Formula & Symmetry & Theory & Remark & Result \\
\hline
ordered Mg₀.₅Cd₀.₂₅Zn₀.₂₅O & P3m1, trigonal & PBE & doubtful & average high-frequency dielectric constant 4.129; long-wavelength index of refraction (isotropic average) 2.032 \\
tetragonal TlS & I4/mcm & PBEsol & doubtful & average high-frequency dielectric constant 10.12; long-wavelength index of refraction (isotropic average) 3.181 \\
Ge1 Hf1 O8 Zr2 & I4̄, tetragonal & PBEsol & - & average high-frequency dielectric constant 5.124 \\
SnGe3S6Se2 & P1 & r2SCAN & - & average high-frequency dielectric constant 5.540; long-wavelength index of refraction (isotropic average) 2.354 \\
Al3 Ga2 In1 N6 & P1, triclinic & r2SCAN & - & average high-frequency dielectric constant 5.093; long-wavelength index of refraction (isotropic average) 2.257 \\
Cu4Br3Cl & P-43m & r2SCAN & doubtful & average high-frequency dielectric constant 4.965; long-wavelength index of refraction (isotropic average) 2.228 \\
Cl6 Cs1 Pt1 Rb1 & F4̄3m, cubic & PBE & - & average high-frequency dielectric constant 2.982; long-wavelength index of refraction (isotropic average) 1.727; extraordinary minus ordinary refractive index 0.000 \\
Al1 B1 P2 & Cm, monoclinic & PBE & - & average high-frequency dielectric constant 9.773 \\
LaLuO3 & Imma & PBEsol & - & average high-frequency dielectric constant 4.788; long-wavelength index of refraction (isotropic average) 2.188 \\
Ge1 O4 Ti1 & Cmmm, orthorhombic & PBE & doubtful & average high-frequency dielectric constant 6.027; long-wavelength index of refraction (isotropic average) 2.455 \\
Ag1 Cl2 Li1 & Pmmn, orthorhombic & r2SCAN & - & average high-frequency dielectric constant 3.656; long-wavelength index of refraction (isotropic average) 1.912 \\
Cs2 Pd2 Pt1 S4 & Fmmm, orthorhombic & PBEsol & - & average high-frequency dielectric constant 6.432; long-wavelength index of refraction (isotropic average) 2.536 \\
Ba1 H3 Li1 Pd1 & P6₃/mmc, hexagonal & PBE & - & average high-frequency dielectric constant 6.673; long-wavelength index of refraction (isotropic average) 2.583 \\
ordered Na₀.₅Li₀.₅H & P4/mmm, tetragonal & PBEsol & - & average high-frequency dielectric constant 3.642; long-wavelength index of refraction (isotropic average) 1.908; extraordinary minus ordinary refractive index -0.014 \\
Cd1 Ga1 In1 Se4 & I4̄, tetragonal & PBE & doubtful & average high-frequency dielectric constant 7.634 \\
Ga4P2SbAs & I-4 & PBEsol & doubtful & average high-frequency dielectric constant 13.48; long-wavelength index of refraction (isotropic average) 3.671 \\